{"compound": "C6H16CaN14O10", "space_group": "P-1", "method": "r2SCAN+rVV10", "energy above the hull (EAH) [meV per atom]": 262, "energy of cohesion [eV atom⁻¹]": 4.41, "ρ [g/cc]": 1.70}
{"compound": "YAGG (Y3Ga3Al2O12)", "method": "DFT (r2SCAN)", "energy above the hull (EAH) [meV per atom]": 0.0, "energy of cohesion [eV atom⁻¹]": 6.24, "ρ [g/cc]": 5.34}